Computed values

## Ba6SiGeO10 [I-42m]
PBEsol results
mixing enthalpy with respect to I4/mcm Ba3SiO5 and I4/mcm Ba3GeO5: 2.282 meV per atom